DFT results

Crystal	Symmetry	System	Theory	Remark	Result
ordered Hf1.5Ti2.5CN2	#1	-	HSE06	doubtful: it includes the strain energy of another functional's geometry	energy of mixing ΔE_mix (reference states: Hf4CN2 and Ti4CN2, both in space group P1) 31.51 meV atom⁻¹
W3Mo	I4/mmm	(100) surface, 8.9 Å film	HSE12s	-	calculated bandgap 0.00 eV
MgYSn2	#139	(100) surface plane, 6.8 Å thick film	SCAN+rVV10	-	work function 3.64 eV
Y2ScAlN4	I-4	O substituting for N, 6.25% O	r2SCAN	doubtful: the moment doesn't fit the electron count, so bands are partly filled on this k-mesh	total magnetic moment per cell 0.771 μ_B; largest local magnetic moment (spin contribution) 0.033 μ_B